Calculated properties

At the DFT-r2SCAN level, an O atom (bonded to 1 In, 1 Ga and 2 Zn; 2.99 Å from the defect) at interstitial H (charge +1; as a hydroxyl; nearest metals Ga at 2.4 Å, Zn at 2.5 Å, Zn at 2.7 Å, Zn at 2.8 Å and Ga at 3.0 Å) in amorphous InGaZnO4 (remark: such values missed their lab check; a learned potential made the glass) shows a ¹⁷O NMR quadrupolar coupling parameter C_Q of -2.43 MHz and an electric field gradient asymmetry parameter of 0.86.